{"compound": "Hg in Al8Ga28N36", "method": "VASP (PBE+U)", "base-10 logarithm of the hole capture coefficient [cm³/s]": -10.3, "temperature of the DLTS peak [K]": 554, "radiative Cn [10⁻¹³ cm³/s]": 0.348}
{"compound": "C incorporated into Al6Ga30N36", "method": "HSE06 multiphonon capture (equal parabolas, linear coupling) plus radiative capture", "base-10 logarithm of the hole capture coefficient [cm³/s]": -6.74}
{"compound": "Cd incorporated into Al12Ga24N36", "method": "VASP (PBE+U)", "base-10 logarithm of the hole capture coefficient [cm³/s]": -7.01, "PL emission energy [eV]": 2.84, "radiative Cn [10⁻¹³ cm³/s]": 0.416}